Calculated properties

We ran LAK on r2SCAN geometries on an O atom (bonded to 1 Ga and 2 Zn; 3.13 Å from the defect) at an O vacancy holding two H (charge 0; as two H on metals; the missing O was bonded to 1 In, 1 Ga and 1 Zn; nearest metals Ga at 2.0 Å, Zn at 2.2 Å, In at 2.2 Å, Ga at 3.0 Å and Zn at 3.7 Å) in low-density amorphous InGaZnO4 (4.75 g/cm³) (remark: such values missed their lab check; a learned potential made the glass) and found that its ¹⁷O quadrupolar coupling constant C_Q is 5.09 MHz.